Calculated properties

According to r²SCAN+rVV10, BaPtBi3 [Pmn21] has a density of states at the Fermi energy including spin-orbit interaction of 0.50 per eV per atom. According to DFT-r2SCAN, Ba2AgZnSn2 [P-6m2] has a density of states at the Fermi energy including spin-orbit interaction of 0.41 per eV per atom. At the DFT-r2SCAN level, CrPt6Au [P4/mmm] shows a density of states at the Fermi energy including spin-orbit interaction of 0.95 per eV per atom. According to r²SCAN+rVV10, Y6TiBi2 [P-62m] has a density of states at the Fermi energy including spin-orbit interaction of 0.72 per eV per atom. At the DFT-r2SCAN level, Zr3TaCo8 [R3m] shows a density of states at the Fermi energy including spin-orbit interaction of 0.71 per eV per atom and a SOC-corrected cohesive energy of 5.27 eV per atom. According to DFT-r2SCAN, Ni2Pt5Si [Pbam] has a density of states at the Fermi energy including spin-orbit interaction of 0.49 per eV per atom and a SOC-corrected cohesive energy of 5.23 eV per atom. According to DFT-r2SCAN, CuAuSi2 [P2/m] has a density of states at the Fermi energy including spin-orbit interaction of 0.13 per eV per atom. According to DFT-r2SCAN, MnRuRhSn [F-43m] has a density of states at the Fermi energy including spin-orbit interaction of 0.52 per eV per atom. According to DFT-r2SCAN, La2Rh3Ir2B4 [Fmmm] has a density of states at the Fermi energy including spin-orbit interaction of 0.29 per eV per atom and a SOC-corrected cohesive energy of 6.31 eV per atom. At the DFT-r2SCAN level, USbN [P4/nmm] shows a density of states at the Fermi energy including spin-orbit interaction of 1.05 per eV per atom. At the DFT-r2SCAN level, La2Ir9Al16 [Immm] shows a density of states at the Fermi energy including spin-orbit interaction of 0.30 per eV per atom and a SOC-corrected cohesive energy of 5.47 eV per atom. According to DFT-r2SCAN, HfRhIr [P63/mmc] has a density of states at the Fermi energy including spin-orbit interaction of 0.49 per eV per atom and a SOC-corrected cohesive energy of 6.73 eV per atom.